Compound & Case & Functional & Remark & In, Ga and H hyperfine-induced ESR width (SD of the full spectrum about its centre) [mT] & rms width of the whole ESR spectrum from In, Ga and H hyperfine coupling with the dominant nucleus omitted [mT] & Spin participation ratio (as a fraction of a cell of about 170 atoms) \\
\hline
amorphous InGaZnO$_4$ & interstitial H (charge 0; as H on metal; nearest metals Zn at 1.7 Å, Zn at 1.8 Å, In at 2.4 Å, Zn at 2.5 Å and In at 3.2 Å) & LAK on r²SCAN geometries & not checked against measurements; a learned potential made the glass; this form is never the stable one in HSE06 & 18.7 & 13.6 & 0.046 \\